Calculated properties

Formula  Space group  Functional  Conduction-band density-of-states effective mass [m_0]  CB effective density of states at 300 K [per cm³]  CB1–CB2 separation [eV]  Effective mass (holes) [m_0]  DOS effective mass m*_DOS (holes) [m_0]  Hole effective density of states (Nv) at 300 K [per cm³]
CeRhSb  F-43m  r2SCAN  35  5.2e+21  0.06  1.0  3.7  1.8e+20